formula & symmetry & functional & vibrational free energy (50 K) [meV/atom] & vibrational free energy (100 K) [meV/atom] & vibrational free energy (200 K) [meV/atom] & vibrational free energy (298 K) [meV/atom] & vibrational free energy (600 K) [meV/atom] & vibrational free energy (1000 K) [meV/atom] \\
\hline
NaCaAsO$_4$ & Pnma & r²SCAN & 67 & 65 & 56 & 38 & -51 & -225 \\